Simulation summary

Calculations on Tl3TcBr7 in Cm with r2SCAN+rVV10 shifted to the HSE06 gap yield a refractive index extrapolated to infinite wavelength of 2.33, an ε_∞ of 5.43, an index of refraction at 589 nm of 2.89, a long-wavelength birefringence of 0.085, a birefringence at 589 nm of 0.538 and a photon energy at which the direct absorption coefficient reaches 1 μm⁻¹ of 2.16 eV.

With r2SCAN+U+rVV10 shifted to the HSE06 gap, we obtain for monoclinic Br6FeTh in C2/c a refractive index extrapolated to infinite wavelength of 1.95, an ε_∞ of 3.79, an index of refraction at 589 nm of 2.00, a long-wavelength birefringence of 0.045, a birefringence at 589 nm of 0.053 and an Abbe number V_d of 24.

Calculations on tetragonal I4LiTl in I-4 with r2SCAN shifted to the HSE06 gap + spin-orbit coupling yield a refractive index extrapolated to infinite wavelength of 2.26, an ε_∞ of 5.10, an index of refraction at 589 nm of 2.77, a long-wavelength birefringence of 0.006, a birefringence at 589 nm of 0.055 and a photon energy at which the direct absorption coefficient reaches 1 μm⁻¹ of 1.88 eV.

Calculations on tetragonal AgBi2CuO2S2 in P-4m2 with r2SCAN shifted to the HSE06 gap yield a refractive index extrapolated to infinite wavelength of 2.98, an ε_∞ of 8.90, an index of refraction at 589 nm of 3.35, a long-wavelength birefringence of 0.106, a birefringence at 589 nm of 0.092 and a photon energy at which the direct absorption coefficient reaches 1 μm⁻¹ of 1.72 eV.

Calculations on monoclinic LaNbO6V in C2 with r2SCAN+U shifted to the HSE06 gap yield a refractive index extrapolated to infinite wavelength of 2.11, an ε_∞ of 4.46, an index of refraction at 589 nm of 2.17, a long-wavelength birefringence of 0.179, a birefringence at 589 nm of 0.204 and an Abbe number V_d of 23.

Calculations on orthorhombic BrLuPo in Pmmn with r2SCAN shifted to the HSE06 gap + spin-orbit coupling yield a refractive index extrapolated to infinite wavelength of 2.61, an ε_∞ of 6.83, an index of refraction at 589 nm of 3.27, a long-wavelength birefringence of 0.501, a birefringence at 589 nm of 1.226 and a photon energy at which the direct absorption coefficient reaches 1 μm⁻¹ of 2.03 eV.

Calculations on triclinic C14H17NO6S in P-1 with r2SCAN+rVV10 shifted to the HSE06 gap yield a refractive index extrapolated to infinite wavelength of 1.74, an ε_∞ of 3.04, an index of refraction at 589 nm of 1.81, a long-wavelength birefringence of 0.415, a birefringence at 589 nm of 0.533 and an Abbe number V_d of 12.

With r2SCAN+rVV10 shifted to the HSE06 gap, we obtain for MgGa2Se2S2 in R-3m a refractive index extrapolated to infinite wavelength of 2.41, an ε_∞ of 5.81, an index of refraction at 589 nm of 2.55, a long-wavelength birefringence of 0.027, a birefringence at 589 nm of 0.011 and a photon energy at which the direct absorption coefficient reaches 1 μm⁻¹ of 3.00 eV.

With r2SCAN shifted to the HSE06 gap, we obtain for SrCaMnS3 in Cmcm a refractive index extrapolated to infinite wavelength of 2.18, an ε_∞ of 4.75, an index of refraction at 589 nm of 2.28, a long-wavelength birefringence of 0.060, a birefringence at 589 nm of 0.081 and an Abbe number V_d of 15.

Calculations on triclinic C2MnNaO6 in P-1 with r2SCAN+U shifted to the HSE06 gap yield a refractive index extrapolated to infinite wavelength of 1.81, an ε_∞ of 3.28, an index of refraction at 589 nm of 1.88, a long-wavelength birefringence of 0.409, a birefringence at 589 nm of 0.486 and an Abbe number V_d of 14.

With r2SCAN+U shifted to the HSE06 gap, we obtain for triclinic Fe3MnNb8O24 in P1 a refractive index extrapolated to infinite wavelength of 2.32, an ε_∞ of 5.37, an index of refraction at 589 nm of 2.44, a long-wavelength birefringence of 0.104, a birefringence at 589 nm of 0.142 and a photon energy at which the direct absorption coefficient reaches 1 μm⁻¹ of 2.58 eV.

With r2SCAN shifted to the HSE06 gap, we obtain for monoclinic GeO5Y2 in P2_1/c a refractive index extrapolated to infinite wavelength of 1.85, an ε_∞ of 3.40, an index of refraction at 589 nm of 1.87, a long-wavelength birefringence of 0.044, a birefringence at 589 nm of 0.045 and an Abbe number V_d of 50. Measurements on GeO5Y2 (phase not stated) find a refractive index of 1.848.